Simulation summary

- bare W(110) surface, ordered monolayer of the carboxylic acid C8H8O2 (R-COOH → RCOO* + ½ H2, R = benzyl): rev-vdW-DF2 (remark: this kind of calculation missed its lab check; at one density or more, a carboxylate has bent over, and binds through its carbon too) packing density with the lowest energy per molecule among 3.54, 4.04 and 4.72 3.54 molecules/nm²
- α-quartz SiO2(10-10) with 7.6 vicinal silanols per nm², ordered monolayer of the silanetriol C10H7F17O3Si (O-H* + R-Si(OH)3 → O-Si(OH)2R* + H2O, R = 1H,1H,2H,2H-perfluorodecyl): BEEF-vdW on rev-vdW-DF2 geometries (remark: this kind of calculation missed its lab check; the silanes aren't cross-linked) packing density with the lower energy per molecule (2.55 vs. 3.82) 2.55 molecules/nm²